Mg$_2$CuF$_8$ [C2/m]; GGA-PBEsol; mean nearest-neighbour (NN) distance of magnesium for a coordination number of 6 2.027 angstrom